Within r²SCAN, Nb4Ru (I4/m, no. 87) is found to have a mean atomic volume of 17 Å^3/atom. CdAl4P4Te (R3m, no. 160) (-1% uniaxial strain along [11-20]) was studied in GGA-PBEsol, where its mean atomic volume equals 22 Å^3/atom.